* CdCoOS (P4/nmm, No. 129): DFT (r2SCAN) density of states within about 0.2 eV of the Fermi energy 0.266 states/eV per atom, degree of spin polarisation around EF -1.97 %, largest on-site spin moment 2.267 μB
* Ni2Sn (P63/mmc): hybrid DFT (HSE06) computed E_gap 0.0 eV